{"formula": "RuRh₂Al₃", "sg": "P3̄m1", "xc": "PET-OMAD-S (machine-learned potential)", "VRH shear modulus G [GPa]": 111.7, "modulus of elasticity (Hill average) [GPa]": 281.5, "ω_max(Γ) of the simulation cell [1/cm]": 325.3, "mixing enthalpy with respect to Pm3̄m RuAl and Pm3̄m RhAl [meV atom⁻¹]": -41.23, "Poisson's ratio (Voigt–Reuss–Hill average)": 0.260, "aggregate compressional wave velocity VP [km s⁻¹]": 6.476}
{"formula": "ScSe", "sg": "P6₃/mmc", "xc": "PBEsol", "Debye characteristic temperature from elastic data [K]": 395.9}
{"formula": "YGaN₂", "sg": "P4̄m2", "case": "-1% biaxial strain in the (001) plane", "xc": "r2SCAN", "calculated min. direct gap [eV]": 2.190}
{"formula": "WGeSi", "sg": "P4/nmm", "xc": "PBEsol", "incompressibility [GPa]": 208}